| Crystal | Space group | Functional | E_f [eV/atom] |
|---|---|---|---|
| hexagonal RuNbZrN3 | P6322, #182 | rSCAN | -0.84 |
| monoclinic PdNa2O3 | C2/m, #12 | SevenNet-0 (machine-learned potential) | -1.09 |